Simulation summary

Crystal  Symmetry  System  Functional  Remark  avg. Fermi velocity vF [10⁵ m/s]
ytterbium silicide (YbSi)  Cmcm  -  DFT (r2SCAN)  doubtful  3.873
indium bismuth sulfide (InBiS2)  P-6m2  under an applied pressure of 3 GPa  r²SCAN+SOC  -  4.002
Ru-Pt-Ni compound RuPt2Ni  P4/mmm  -3.6% [110] uniaxial strain  DFT (PBEsol)  doubtful  2.842
Ag-Cu-Sn compound Ag2CuSn  P3m1  -  r²SCAN+rVV10  doubtful  9.497